{"compound": "pyrochlore Ir2La2O7", "method": "vdW-DF-C09", "electronic density of states near the Fermi level (within about 0.4 eV) [states/eV per atom]": 0.413}
{"compound": "rhombohedral AgAu3Sn3", "space_group": "R-3", "system": "(10-11) face, 12.9 Å film", "method": "vdW-DF3-opt1", "electronic density of states near the Fermi level (within about 0.2 eV) [states/eV per atom]": 0.432}
{"compound": "cubic Cd3Ni", "space_group": "Pm-3m", "method": "WC", "electronic density of states near the Fermi level (within about 0.4 eV) [states/eV per atom]": 0.447}
{"compound": "Ta2W", "space_group": "P-3m1", "method": "PET-OMat-S (machine-learned potential)", "average volume per atom [A^3/atom]": 17.5}
{"compound": "trigonal Hf2S6Ti", "space_group": "P-31m", "system": "2D sheet, 1 layer", "method": "LDA", "remark": "doubtful: it includes the strain energy of another functional's geometry", "E_f [eV per atom]": -1.55}
{"compound": "rhombohedral CaNiO3", "space_group": "R-3c", "system": "(11-20) face, 8.0 Å film", "method": "BEEF-vdW", "E_vac − EF [eV]": 6.49}
{"compound": "orthorhombic lithium ozonide", "space_group": "Imm2", "system": "(010) face, 12.4 Å film", "method": "PET-OMat-S (machine-learned potential)", "surface energy per unit area [J/m2]": 0.34}
{"compound": "tetragonal CCo4Ga2Mn2", "space_group": "I4/mmm", "method": "PBEsol", "aggregate shear-wave velocity VS [km s⁻¹]": 3.379, "Debye temperature (elastic) [K]": 509.8}